First-principles data

Mg₄La₄Li₃CdIn₄ [#215] was studied in DFT-HSE06, where its electronic DOS in a window of about ±0.4 eV centered on the Fermi energy equals 0.368 states/eV per atom, its VRH shear modulus G equals 24.44 GPa, its isotropic Young's modulus in the Voigt–Reuss–Hill (VRH) scheme equals 61.91 GPa, its C11 equals 68.20 GPa, its C12 equals 32.23 GPa and its C44 equals 30.01 GPa. Within DFT-HSE06, Nb₃W₆Ta₂Mo [#71] (under 4.5 GPa pressure) is found to have an electronic DOS in a window of about ±0.4 eV centered on the Fermi energy of 0.489 states/eV per atom. Sc₅GeSeS₄ [#12] (+3.6% equibiaxial strain in (010)) was studied in DFT (LDA), where its electronic DOS in a window of about ±0.4 eV centered on the Fermi energy equals 0.254 states/eV per atom. Fe5Ni4Si3 [C2/m] was studied in DFT-r2SCAN, where its electronic DOS in a window of about ±0.4 eV centered on the Fermi energy equals 0.641 states/eV per atom, its near-EF spin polarization equals -36.43 % and its highest spin moment of any atom equals 2.659 Bohr magnetons. Within MS-B86bl, HfNb₃O₈ [#166] is found to have an electronic DOS in a window of about ±0.4 eV centered on the Fermi energy of 0.795 states/eV per atom. Within BEEF-vdW, Mg2Si [Pnma] (+0.8% uniaxial strain along [001]) is found to have an electronic DOS in a window of about ±0.4 eV centered on the Fermi energy of 0.220 states/eV per atom, an elastic strain energy of 0.498 meV/atom and a stress along the uniaxial loading direction (positive for tension) of 0.864 GPa. In₃AlSb₄ [#2] (C2/m configuration, 42% heteroatomic pairs) was studied in DFT-PBEsol, where its electronic DOS in a window of about ±0.4 eV centered on the Fermi energy equals 0.564 states/eV per atom. Within vdW-DF2, Zr₃PtNiAgAl₃ [#174] is found to have an electronic DOS in a window of about ±0.4 eV centered on the Fermi energy of 0.619 states/eV per atom. Within DFT-PBEsol, NbMn₈Co₃ [#156] is found to have an electronic DOS in a window of about ±0.4 eV centered on the Fermi energy of 1.309 states/eV per atom, a near-EF spin polarization of 5.50 %, a VRH shear modulus G of 109.5 GPa, an isotropic Young's modulus in the Voigt–Reuss–Hill (VRH) scheme of 288.7 GPa, a C11 of 423.6 GPa and a C12 of 194.7 GPa. BaSrMg₂Ag₂ [#65] was studied in MVS, where its electronic DOS in a window of about ±0.4 eV centered on the Fermi energy equals 0.666 states/eV per atom. Within WC, PtNiSi₂ [#6] is found to have an electronic DOS in a window of about ±0.4 eV centered on the Fermi energy of 0.291 states/eV per atom. Ru₂Ag₂Co [#160] (uud spin arrangement) was studied in WC, where its electronic DOS in a window of about ±0.4 eV centered on the Fermi energy equals 0.939 states/eV per atom, its near-EF spin polarization equals -6.42 %, its highest spin moment of any atom equals 1.649 Bohr magnetons and its energy relative to the state initialized with parallel spins equals -1.852 meV per Co atom.